Ti7Sn4 [R-3m, No. 166]
functional: r2SCAN
elongation of the equilibrium shape: 1.08
flatness of the equilibrium shape: 1
share of the equilibrium shape on its main form of face: 31 %
mean surface energy of the equilibrium shape: 1.416 J/m²
formation energy of a 5 nm particle: -0.141 eV per atom
sphericity of the equilibrium shape: 0.94

BiSc4Te3 [I4/mmm]
functional: r2SCAN+rVV10
elongation of the equilibrium shape: 1
flatness of the equilibrium shape: 1.11
share of the equilibrium shape on its main form of face: 64 %
mean surface energy of the equilibrium shape: 0.56 J/m²
formation energy of a 5 nm particle: -1.056 eV per atom
sphericity of the equilibrium shape: 0.80

Zn2WO4 [C2/c, No. 15]
functional: r2SCAN+U+rVV10
elongation of the equilibrium shape: 1.8
flatness of the equilibrium shape: 1.3
share of the equilibrium shape on its main form of face: 37 %
mean surface energy of the equilibrium shape: 0.64 J/m²
formation energy of a 5 nm particle: -1.628 eV per atom
sphericity of the equilibrium shape: 0.859

CaV2O4 [I41/a, No. 88]
functional: r2SCAN
elongation of the equilibrium shape: 1.11
flatness of the equilibrium shape: 1
mean surface energy of the equilibrium shape: 1.17 J/m²
formation energy of a 5 nm particle: -2.695 eV per atom
sphericity of the equilibrium shape: 0.95
share of the equilibrium shape on {001}: 0.0 %

Gd2HfS5 [Pnma]
functional: r2SCAN
elongation of the equilibrium shape: 1.08
flatness of the equilibrium shape: 1.38
share of the equilibrium shape on its main form of face: 24 %
mean surface energy of the equilibrium shape: 0.71 J/m²
formation energy of a 5 nm particle: -2.042 eV per atom
sphericity of the equilibrium shape: 0.92

Nb4SiC3 [P63/mmc]
functional: r2SCAN
elongation of the equilibrium shape: 1.16
flatness of the equilibrium shape: 1
share of the equilibrium shape on its main form of face: 33.4 %
mean surface energy of the equilibrium shape: 2.17 J/m²
formation energy of a 5 nm particle: -0.398 eV per atom
sphericity of the equilibrium shape: 0.95

U2Tc [Fmmm, No. 69]
functional: r2SCAN+rVV10
elongation of the equilibrium shape: 1.05
flatness of the equilibrium shape: 1.01
share of the equilibrium shape on its main form of face: 46 %
mean surface energy of the equilibrium shape: 2.224 J/m²
formation energy of a 5 nm particle: 0.213 eV per atom
sphericity of the equilibrium shape: 0.96

Hf3C2 [Fddd, No. 70]
functional: r2SCAN+rVV10
elongation of the equilibrium shape: 1.01
flatness of the equilibrium shape: 1.03
share of the equilibrium shape on its main form of face: 53.4 %
mean surface energy of the equilibrium shape: 2.47 J/m²
formation energy of a 5 nm particle: -0.638 eV per atom